Computed values

As on Ga's site with added H near the interface of Al2O3 on cation-terminated In0.5Ga0.5As(001), 3.1 Å inside In₀.₅Ga₀.₅As from interface 1, the cation-terminated top In₀.₅Ga₀.₅As (001) surface capped by Al₂O₃
functional: DFT-r2SCAN
remark: one site in one model; shallow levels aren't counted; the passivant doesn't stay bonded at the defect
defect charge q stable over the whole In₀.₅Ga₀.₅As bandgap: 1 e